DFT results

compound	system	method	remark	ΔE_sol for host + hexagonal La₂O₃ + HF → La-doped host + monoclinic HfO₂ + H₂O [eV per La]
a free-standing (001) film of 6 cation layers cut from polar orthorhombic (Pca21) Hf0.5Zr0.5O2	polar axis c, Hf and Zr in alternate planes, 1×2 cell, with 2 × (OH⁻ added on the positive face and H⁺ added on the negative face), doped with 1 La for Hf and 1 F for O per 53 Å² cell, dopants in the middle layers	LDA on r²SCAN+rVV10 geometries	not checked against measurements; includes a lasting rearrangement of the host; includes a rearrangement of a face	-1.065